Computed values

crystal; case; method; remark; result
α-cristobalite SiO2(101) with 4.9 single silanols per nm²; recoil ejection of O from the surface, kick along the outward normal to the O atom, which has 2 O-Si bonds to the surface and lies 1.50 Å below the highest atom, 1.63 nm² cell at 0 K, one trajectory after a recoil of 12.07 eV; r²SCAN molecular dynamics; -; "largest force drawing O back toward the surface 7.78 eV/Å; vertical rise Δz of O at maximum force 0.98 angstrom; θ_exit (from the surface normal, as the O comes clear) 36 °; parallel kinetic energy E∥ of O on clearing the surface 0.17 eV; slab kinetic energy at the moment of O escape 2.41 eV; largest slab-atom displacement at the moment the ejected O comes clear 0.83 angstrom"
TiN(111)/orthorhombic Hf0.5Zr0.5O2/TiN(111) stack with 5.6 additional O atoms per nm²; "interstitial C (1.4 Å outside the electrode's outer plane that the polarization points towards; nearest its centre are C at 0.0 Å, Ti at 2.1 Å and Hf at 2.1 Å) in a stack"; PBEsol on r²SCAN geometries; "atoms' shifts narrowly missed their lab check; one small model of the interface; the oxide has a head-to-head domain wall; includes a wider rearrangement of the stack"; initial-state O 1s XPS shift produced by the defect at a single atomic site 3.4 Å from its center -0.13 eV
amorphous phase of In-Ga-Zn-O with 1:2:1 cation stoichiometry; O atom (neighbours Ga at 1.89 Å (which has 4 O), Ga at 1.91 Å (5 O), Zn at 2.14 Å (4 O), In at 2.29 Å (6 O)), defect-free, quenched sample 3, 1 eV broadening, energy scale calibrated to ZnO's measured peak; r²SCAN with half a core hole; "such values missed their lab check; a learned potential made the glass"; "O K-edge absorption threshold (taken at a cross-section of 0.25 Mb) 532.82 eV; spectral centroid Ec of the oxygen K-edge absorption in the range 528 to 548 eV 539.04 eV; 1st peak energy in O K-XANES (of 4 peaks) 535.0 eV; O K-edge XAS peak position (peak 2 of 4) 538.7 eV; position of the 3rd of 4 oxygen K-edge X-ray absorption peaks 540.5 eV; position of the 4th of 4 absorption peaks at the O K edge 543.7 eV"
bare W(110) surface; "reaction Mo(MeCp)(CO)2(NO) → O* + C8H7MoNO2* (Mo(MeCp)(CO)2(NO) = dicarbonyl(methylcyclopentadienyl)(nitrosyl)molybdenum) at a full inhibitor layer of aniline (bound by aniline → C6H6N* + ½ H2; 2.0 per nm²), less one molecule per cell,, 1.48 nm² cell"; optB88-vdW//r²SCAN+rVV10; not checked against measurements; "transition-state energy relative to the separated reactants -5.01 eV; transition-state energy relative to the adsorbed state 0.43 eV; reaction energy with the products still adsorbed, referenced to the separated reactants -8.32 eV"
bare Mo(110); "reaction MoO2Cl2 → MoO2Cl* + Cl* at a full inhibitor layer of chlorotrimethylsilane (bound by SiMe3Cl → SiC3H9* + Cl*; 2.0 per nm²), less one molecule per cell,, 1.54 nm² cell"; rev-vdW-DF2//r²SCAN+rVV10; not checked against measurements; reaction energy with the products still adsorbed, referenced to the separated reactants -5.09 eV
amorphous InGaZnO4 of low density (4.75 g/cm³); O atom (bonded to 3 In at 2.02 to 2.13 Å), defect-free, quenched sample 2; r²SCAN with semicore states; "such values missed their lab check; a learned potential made the glass"; oxygen-17 quadrupolar coupling C_Q 5.95 MHz
vacuum-separated Hf0.5Zr0.5O2 (011) slab containing 8 cation layers and constructed from the monoclinic structure (space group P21/c); Hf and Zr in alternate planes, 1×2 cell, bare; r²SCAN+rVV10; "not checked against measurements; the k-mesh can miss a band edge"; E_vac − E_CBM(bulk) averaged over both faces 2.05 eV
gaseous BF3(PH3); -; PBE0-D3(BJ); -; "permanent dipole moment 2.04 D; ε_HOMO -8.45 eV; calculated HOMO/LUMO gap, ΔEH-L 8.03 eV; ZPE correction to the electronic energy 99.0 kJ/mol; standard molar entropy at 298 K 357 J/(mol K); harmonic wavenumber of the strongest infrared band 1445 cm⁻¹"
atomic Al adsorbed on Al/Ni-terminated NiAl(110) precovered with 12.2 Al per nm²; 1.64 nm² cell; optB88-vdW//rev-vdW-DF2; "the same calculation in rev-vdW-DF2 missed its lab check on clean surfaces; the surface itself rearranges"; E_f vs. bulk Al -0.25 eV
Si4O5N2 with an amorphous structure; one NO molecule, at one cell's bottleneck, in a ring of 6 Si, 1 N and 5 O atoms, centred 1.97 Å from the nearest atom of the undisturbed glass, closest contact N to O 2.33 Å; r²SCAN on r²SCAN+rVV10 geometries; "not checked against measurements; a learned potential made the glass; the search can miss sites where the gas takes an electron or reacts"; "bottleneck energy of the easiest permeation path through the glass, relative to the permeant in vacuum 1.54 eV; Ea for diffusion (highest transition state on the easiest route through the glass vs. the most stable site) 1.66 eV"
gas-phase DI process e⁻ + Ru(CO)3(OH2) → 2e⁻ + Ru(CO)2(OH2)⁺ + CO; -; B2GP-PLYP-D3(BJ)//ωB97X-D3(BJ); not checked against measurements; thermochemical threshold at 0 K 8.85 eV
one Re atom on free-standing monolayer 1H-MoSe2 with one Mo vacancy; -; r²SCAN+rVV10; "this method missed its lab check; a second code binds it more weakly"; binding energy at the most stable site, relative to the free atom (positive = bound) 12.15 eV
the gas-phase dissociative electron attachment e⁻ + Hf(NMe2)2(OEt) → Hf(NMe2)2⁻ + OEt; -; B2GP-PLYP-D3(BJ)//ωB97X-D3(BJ); "not checked against measurements; a structure keeps a stray imaginary mode"; thermochemical threshold at 0 K 5.06 eV
Rh(cyclo[CCHCHCHCH])(C2H4)2 adsorbed on Al/Rh-terminated RhAl(110); -; optB88-vdW//rev-vdW-DF2; the same calculation in rev-vdW-DF2 missed its lab check; formation energy, ΔE_form, using solid Rh, CH4 gas and H2 gas as references 9.03 eV
[In(CH5N)(H2O)5]3+ in water; "octahedral, singlet, ligand bound by 1 amine N; ligand, in any protonation state: methylamine"; B3LYP-D4/C-PCM with no outer waters; -; "In–N(amine) distance 2.203 angstrom; shortest indium–water bond length 2.218 angstrom; length of the longest indium–water bond 2.226 angstrom"
gaseous TaCl4(NSi2H6); name: tetrachloro(disilylamido)tantalum; binary-encounter-Bethe (BEB) theory on Hartree-Fock orbitals with an ωB97M-V threshold; "not checked against measurements; Hartree-Fock's electronic state may differ from DFT's"; "electron-impact TICS at 12 eV 0.377 Å²; electron-impact TICS at 15 eV 2.55 Å²; electron-impact TICS at 20 eV 8.73 Å²; electron-impact TICS at 30 eV 17.2 Å²; electron-impact TICS at 50 eV 23.8 Å²; electron-impact TICS at 70 eV 24.9 Å²"